Calculated properties

lanthanum lutetium iridium telluride (LaLu₅IrTe₂) (Amm2, #38) by r2SCAN meta-GGA → K0 60 GPa
ZnCd5S2SeTe3 (Cm) by Stillinger-Weber (force field) → K0 52 GPa